Computed values

We ran DFT-LDA on P substituting for Si (site 1 of 2) in CsSiTe3 (space group Cc) (1 in 8) (remark: doubtful: it includes the strain energy of another functional's geometry) and found that its substitution energy is 1.17 eV.
We ran DFT (PBEsol) on substitutional Na on the Ti site (7-fold site) in tetragonal Ti5Se4 (space group I4/m, No. 87) (doped with 10% sodium) and found that its density of states within about 0.4 eV of the Fermi level is 0.777 states/eV per atom.
We ran r2SCAN meta-GGA on monoclinic Ga4In8Sb5P7 (space group C2, No. 5) and found that its volume is 27.4 Å³/atom.
We ran TASK on the monoclinic Cu2AuPd2(001) surface (space group C2/m, No. 12) (thickness t = 12.9 Å) (remark: doubtful) and found that its density of states within about 0.2 eV of the Fermi level is 0.276 states/eV per atom.
When the orthorhombic Pd3Ge(010) surface (space group Pnma, No. 62) (thickness t = 3.9 Å) is calculated with r2SCAN+SOC (remark: doubtful: it includes the strain energy of another functional's geometry), the surface energy is 1.62 J/m2.
We ran HSE06 hybrid DFT on substitutional Si on the In site (site 1 of 2) in triclinic In2ZnCu2S5 (space group P1, No. 1) (on 1 of 8 sublattice sites) and found that its substitution energy is 1.59 eV.
When the (100) surface of YFe2BSi (space group I4mm) (5.6 Å film) is calculated with HISS (remark: doubtful), the spin polarisation near the Fermi level is 16.77 %.
We ran r2SCAN+D3(BJ)-ATM on the hexagonal AlNb4GeC2(11-20) surface (space group P-6m2, No. 187) (thickness t = 7.9 Å) and found that its surface energy is 2.73 J/m2.
When substitutional Cd on the Al site (6-fold site) in rhombohedral Al7Cu2Y2Ca (space group R-3m, No. 166) (on 1 of 28 sublattice sites) is calculated with r2SCAN meta-GGA, the density of states within about 0.4 eV of the Fermi level is 0.373 states/eV per atom.
When the orthorhombic GaScMg(100) surface (space group Pnma, No. 62) (thickness t = 13.0 Å) is calculated with PET-OMat-S (machine-learned potential), the surface energy is 1.16 J/m2.
When hexagonal CuPtNb (space group P-6m2, No. 187) is calculated with HSE12s, the density of states within about 0.4 eV of the Fermi level is 0.546 states/eV per atom.
We ran LDA+U+SOC on neutral antisite Co on the Li sublattice in trigonal CoLiNa2H6 (space group P-3m1, No. 164) (60-atom simulation cell) and found that its calculated widest gap near the Fermi level is 1.300 eV and its calculated gap between filled and empty levels is 1.300 eV.
When the (001) surface of Mn3Co2 (space group C2/c) (5.8 Å film) is calculated with PBEsol+DMFT, the largest lasting moment of a d shell in the paramagnet is 3.528 μB and the largest instantaneous moment of a d shell is 3.688 μB.
We ran OFR2 on tetragonal Al3V2 (space group P4/m, No. 83) and found that its calculated band gap is 0.00 eV.
We ran r2SCAN meta-GGA on neutral antisite Ga on the P sublattice (site 1 of 6) in orthorhombic Al2Ga3InP6 (space group Pmm2, No. 25) (24-atom simulation cell) and found that its mean outward shift of the defect site's first shell of neighbours is 0.085 Å and its largest shift of a host atom is 0.159 Å.
We ran r2SCAN meta-GGA on the (001) surface of MgGa (space group Cmcm) (10.3 Å film) and found that its work function is 4.23 eV.
We ran HSE06 hybrid DFT on the (100) surface of ScPtIn2 (space group I4/mmm) (9.0 Å film) and found that its work function is 4.05 eV.
We ran r2SCAN+D3(BJ) on substitutional Li on the Pt site in 1T-platinum disulfide (space group P-3m1, No. 164) (on 1 of 9 sublattice sites) (remark: doubtful) and found that its net spin moment of the cell is 0.481 μB and its largest spin moment on one atom is 0.069 μB.
We ran r2SCAN meta-GGA on neutral antisite Co on the Fe sublattice in trigonal Co3Fe2Ge (space group P-3m1, No. 164) (36-atom simulation cell) and found that its net spin moment of the cell is 62.98 μB and its largest spin moment on one atom is 3.129 μB.
We ran r2SCAN meta-GGA on a neutral P vacancy (next to 2 Ga and 2 In) in In3GaP2As2 (space group P-4m2) (32-atom cell, from the pure elements) and found that its formation energy is 2.82 eV.
When the monoclinic SnCsSb(110) surface (space group C2/m, No. 12) (thickness t = 8.4 Å) is calculated with DFT (PBEsol), the ionization energy is 3.58 eV.
When monoclinic Pt4SSe4Te3 (space group Cm, No. 8) is calculated with r2SCAN meta-GGA, the density of states within about 0.4 eV of the Fermi level is 0.263 states/eV per atom.
When a freestanding sheet of monoclinic Ti2Zr3S10 (space group C2/m, No. 12) (2-layer) is calculated with r2SCAN+D3(BJ) (remark: doubtful), the electron affinity is 5.69 eV.
When substitutional As on the N site (site 1 of 4) in monoclinic Sc5Y3N8 (space group C2/m, No. 12) (on 1 of 16 sublattice sites) is calculated with PET-OMat-S (machine-learned potential), the substitution energy is 3.72 eV.